Simulation summary

vdW-DF-cx gives FeMoSi2 in P21 a magnetization M of 0.04 Bohr magnetons per atom. GGA-PBEsol gives a (11-20)-oriented ZnMnO2 surface in P-6m2 (t_film = 5.3 Å) (remark: not the ground state) a magnetization M of 1.21 Bohr magnetons per atom. GGA-PBEsol gives CoNi4 in C2/m a magnetization M of 0.83 Bohr magnetons per atom. GGA-PBEsol predicts that a (100)-oriented CuNi surface in C2/m (t_film = 13.6 Å) has a magnetization M of 0.16 Bohr magnetons per atom.